Computed values

With HSE06 hybrid DFT, we obtain for SrCd2H6 [C2/m] (remark: doubtful: the result may have an error that comes from the set-up or the analysis) a mean radius of the first coordination shell around the hydrogen site of 2.413 angstrom. Calculations on HgMnH6 [C2/m] with r2SCAN+rVV10 yield a mean radius of the first coordination shell around the hydrogen site of 1.665 angstrom.